HSE06+D3(BJ) gives V2CAsP in P2/m (remark: doubtful: the cell and its end members may not have kept one structure) an E_mix (ref. V2CAs2 and V2CP2, both R-3m) of 0.974 meV per atom.